Calculated properties

Compound, Symmetry, Case, Functional, Remark, Result
Al2Y, Fd-3m, interstitial Cl, RPBE + defect scattering theory, not checked against measurements, Δρ0/c in the dilute limit 40.9 μΩ cm per at.%
a-SiO2 substrate with 4.1 Si-CH3 sites per square nanometre, -, "HfCl4 adsorbed, surface cell area 1.45 nm²", transition-state theory on ωB97M-V//r2SCAN+rVV10, not checked against measurements; one patch of a glass that a learned potential made; the slab may have a lower form, Arrhenius E_des for intact molecular desorption at 250 °C 0.97 eV; log10(k_des/s⁻¹) for molecular desorption at 150 °C 5.2; log10(k_des/s⁻¹) for molecular desorption at 250 °C 7.4; log10(k_des/s⁻¹) for molecular desorption at 350 °C 8.9; log10(k_des/s⁻¹) for molecular desorption at 450 °C 10.0
aqueous cleavage of the Si-Si bond of SiH3-SiH3 (a cluster model of silicon) by water (helped by ethylenediamine), -, "3 additional explicit water molecules, 1 M etchant, associative mechanism", LC-ωPBE-D3(BJ)/SMD//B3LYP-D4, "this method missed its lab check; in ωB97M-V/SMD it lies below a neighboring minimum, so is no barrier from that side", Gibbs energy ΔG of transition state 3 (hydrogen transfer step) with respect to infinitely separated reactants at 25 °C 62.3 kJ/mol
4H-silicon carbide, -, "vacant C site, C_k site, net magnetic moment 0 μB when the charge is +2 and 1 μB when it is +1", HISS, such values missed their lab check, "vertical emission energy for recombination of a conduction band electron with the defect in charge state +2 1.07 eV; vertical photoionisation energy for electron release from charge state +1 2.35 eV; vertical emission energy for radiative capture of a hole by the defect in charge state +1 1.33 eV; E_opt (vertical), hole photoionization to the valence band from charge +2 2.61 eV"